Calculated properties

PBE+U predicts that CoPbGe2O7 (space group Cmcm) has a unit-cell parameter a of 5.461 Å, a cell length b of 15.91 Å and a c-axis length of 7.435 Å. LDA predicts that FeCoB (space group Ima2, No. 46) (+0.75% biaxial strain in the (001) plane) has a unit-cell parameter a of 4.139 Å, a cell length b of 4.958 Å, a c-axis length of 4.885 Å, a calculated density of 8.321 g cm⁻³, a mean distance to the closest neighbouring atom of 2.089 Å and a shortest bond length from Co to its first coordination sphere of 2.089 Å. SevenNet-0 (machine-learned potential) predicts that Cd2BiBr (space group P3m1, No. 156) has a stiffness matrix element C44 of 7.97 GPa, a Voigt-Reuss-Hill Poisson ratio ν_VRH of 0.401, an aggregate compressional wave velocity VP of 2.777 km/s, a polycrystalline transverse sound velocity of 1.128 km/s and a Debye characteristic temperature from elastic data of 113.2 K. PBE gives TiCu2Al (space group P4mm, No. 99) (remark: without LO-TO splitting) a top zone-centre optical mode of 299 cm-1. PBEsol predicts that Ti3Co3Ge2Si (space group P-62m, No. 189) (+0.5% biaxial strain in the (0001) plane) has a magnetic moment of 0.06 Bohr magnetons per atom. PBE+D3(BJ) gives Hf2ZrS6 (space group C2/m, No. 12) (-0.5% biaxial strain in the (001) plane) a unit-cell parameter a of 18.66 Å, a cell length b of 3.593 Å, a c-axis length of 5.752 Å, a calculated density of 5.515 g cm⁻³, a mean distance to the closest neighbouring atom of 2.534 Å and a shortest bond length from Hf to its first coordination sphere of 2.531 Å. PBEsol gives TaNbO5 (space group Pm) (+2% biaxial strain in the (001) plane, other dimensions held) a mean distance to the closest neighbouring atom of 1.952 Å, a shortest bond length from O to its first coordination sphere of 1.879 Å and a maximum distance from O to its first-shell neighbors of 2.154 Å. PBEsol gives a free-standing 2D crystal of ruthenium(IV) oxide a D(E) averaged from about 0.2 eV below to about 0.2 eV above EF of 1.008 states/eV per atom.